Simulation summary

Calculations on Mg2Pt [Fm-3m] (lattice fixed to that of PtIn2) with DFT (PBEsol) yield a lowest optical phonon frequency at Γ (imaginary shown as negative) of 167.3 1/cm.
With MACE-MPA-0 (machine-learned potential), we obtain for ordered GaAs0.5Sb0.5 [P-4m2] (lattice fixed to that of In2AsSb) a lowest optical phonon frequency at Γ (imaginary shown as negative) of 78.32 1/cm.
Calculations on AsCNb2 MAX phase [P63/mmc] with MACE-MPA-0 (machine-learned potential) yield a lowest optical phonon frequency at Γ (imaginary shown as negative) of 83.31 1/cm.
With SevenNet-l3i5 (machine-learned potential), we obtain for ordered InSb0.25As0.75 [Cmmm] a lowest optical phonon frequency at Γ (imaginary shown as negative) of -45.04 1/cm.
Calculations on Be2PtRu [P4/mmm] with DFT (PBE) (remark: doubtful) yield a lowest optical phonon frequency at Γ (imaginary shown as negative) of 193.8 1/cm.
With DFT (PBEsol), we obtain for Ca2AuAs [Fm-3m] (+1.5% biaxial strain in the (110) plane) a lowest optical phonon frequency at Γ (imaginary shown as negative) of 53.84 1/cm.
With SevenNet-l3i5 (machine-learned potential), we obtain for Co3Ge2Hf3Si [P-6] a lowest optical phonon frequency at Γ (imaginary shown as negative) of 73.58 1/cm.
Calculations on AgAs2CuS2 [Pmc21] with PET-OMAD-S (machine-learned potential) yield a lowest optical phonon frequency at Γ (imaginary shown as negative) of 28.79 1/cm.